Computed values

Within SevenNet-l3i5 (machine-learned potential), CdPbP2 in P-4m2, #115 is found to have a C44 of 25.20 GPa, a ν_VRH of 0.318, a longitudinal acoustic velocity (polycrystalline average) of 3.708 km s⁻¹, a transverse sound velocity vt of the polycrystalline aggregate of 1.916 km s⁻¹ and an elastic Debye temperature θD of 209.2 K.
Within WC, Cd4ZnS4Te in Imm2, #44 (remark: doubtful) is found to have a mh* (harmonic average over directions) of 0.518 m_0.
Within r2SCAN meta-GGA, PbGe9 in I-4m2, #119 (+1% isotropic strain within the (100) plane) is found to have a cell length c of 29.46 angstrom, a calculated density of 5.760 g/cm³, an average nearest-neighbor distance of 2.505 angstrom, a minimum first-shell distance around Pb of 2.681 angstrom, a largest Pb–ligand distance in the first coordination shell of 2.683 angstrom and an out-of-plane strain ε⊥ for the (100) orientation of -0.601 %.
Within r2SCAN meta-GGA, Zr2Ga3 in Cmcm is found to have a density of states within about 0.2 eV of the Fermi energy of 0.399 states/eV per atom.
Within PBEsol+D3(BJ), CsSrBi in P4/nmm, #129 (remark: without LO-TO splitting) is found to have a maximum zone-center phonon frequency (no LO-TO splitting) of 141 cm^-1.
Sn2Zn3Te2O3 in P1 was studied in r2SCAN meta-GGA, where its formation energy equals -0.88 eV atom⁻¹.
Within PBEsol+DMFT, Cr5Ir in P4/mmm, #123 is found to have a largest local d moment surviving at long times in the paramagnet of 0.427 Bohr magnetons, a largest instantaneous d-shell magnetic moment of 2.025 Bohr magnetons and a quasiparticle mass enhancement factor m*/mb of 1.317.
Within r2SCAN meta-GGA, Ti3Ta2AlC2 in P3m1, #156 (at the lattice parameters of Zr3Ta2AlC2) is found to have a magnetic moment of 0.12 Bohr magnetons per atom.